Calculated properties

La₃NAs₂ (space group Immm) | r2SCAN meta-GGA | enthalpy of formation -1.56 eV per atom
NiGaSn (space group F4̄3m) | DFT-LDA | mean atomic volume 16.5 A^3/atom
Cd₆S₃Se₂Te (space group R3m) | Stillinger-Weber (force field) | mean atomic volume 27.1 A^3/atom
Y₂AgGa (space group P4/mmm) | MACE-MPA-0 (machine-learned potential) | compression modulus 67 GPa